First-principles data

Within PBEsol, a film, in (001) orientation, of Y3AlSe2 (thickness: approx. 13 Å, indexing: ordered cell, substitution: Lu for outermost Y) is found to have a DOS near EF (about ±0.2 eV) of 0.246 states/eV per atom.
Within PET-MAD-S 1.6 (machine-learned potential), the point defect v_Ge^0 in SrPdRuGe2 (I-4m2, #119) (25-atom host supercell, chemical potentials taken from the elemental phases) is found to have a defect formation energy of 2.42 eV.
The point defect Ti_Ta^0 (site 2 of 2) in Ta3Nb2TiC6 (P-1, #2) (24 atoms/cell) was studied in r²SCAN, where its DOS near EF (about ±0.4 eV) equals 0.326 states/eV per atom.
Within GAM, the point defect Mo_Cd in chalcopyrite CdSnAs2 (I-42d, #122) (substituted fraction x = 1/8) (remark: doubtful: it includes the strain energy of another functional's geometry) is found to have a substitution energy E_sub of 2.46 eV.
FeCo4Pt (10-10) (P6/mmm, #191) (10.4 Å slab) was studied in HSE06, where its WF equals 4.28 eV.
KNaPdSe2 (110) (Cmc21, #36) (7.1 Å slab) was studied in HISS (remark: doubtful: it includes the strain energy of another functional's geometry), where its surface formation energy equals 0.79 J m⁻².
Within r²SCAN, the point defect v_As^0 (site 1 of 3) in GaAl5PAs5 (R3, #146) (24 atoms/cell) is found to have a mean radial displacement of the defect's first coordination shell (positive outward) of -0.247 Å and a largest host-atom relaxation distance of 0.448 Å.
Within r²SCAN, the point defect v_Si^0 (site 7 of 7) in ordered Sn0.5Si3.5C (Cm, #8) (30 atoms/cell) is found to have a mean radial displacement of the defect's first coordination shell (positive outward) of -0.426 Å and a largest host-atom relaxation distance of 0.570 Å.